Calculated properties

We ran r²SCAN+rVV10 on monoclinic C6H10CdN4O8S2 (space group P2_1/c, no. 14) and found that its ⟨V_Bader⟩(Cd) is 14.8 Å^3, its ⟨V_Bader⟩(C) is 10.6 Å^3, its ⟨V_Bader⟩(O) is 17.4 Å^3, its ⟨V_Bader⟩(N) is 12.8 Å^3, its ⟨V_Bader⟩(H) is 3.4 Å^3 and its ⟨V_Bader⟩(S) is 5.0 Å^3.
When tetragonal Co2BaGeP (space group I4mm, no. 107) is calculated with r²SCAN, the EFG tensor eigenvalue Vzz for P is 0.05 ×10²¹ V/m² and the P quadrupolar asymmetry parameter ηQ is 0.00.
When tetragonal La-Cu-Zn compound La2Cu3Zn5 (space group P-4m2, no. 115) is calculated with r²SCAN, the ħω_p is 4.11 eV, the Fermi-surface rms average of vF is 4.03 ×10⁵ m/s, the bulk resistivity × electron mean free path is 13.0 ×10⁻¹⁶ Ω m², the ħω_p,min is 3.14 eV, the ħω_p (max) is 4.52 eV and the ρ0λ along the best axis is 10.5 ×10⁻¹⁶ Ω m².
We ran r²SCAN+rVV10 shifted to the HSE06 gap on triclinic C30H28F4N12O6 (space group P-1, no. 2) and found that its lowest photon energy with direct absorption coefficient α_dir ≥ 1 μm⁻¹ is 4.14 eV, its theoretical onset–gap separation (E_onset − E_gap) is 0.21 eV, its lowest photon energy with direct absorption coefficient α_dir ≥ 10 μm⁻¹ is 5.19 eV, its absorption coefficient at 589 nm from direct transitions is 0.00 per μm and its maximum theoretical PV efficiency for a 0.5-micrometer-thick absorber (direct absorption only) is 0.0 %.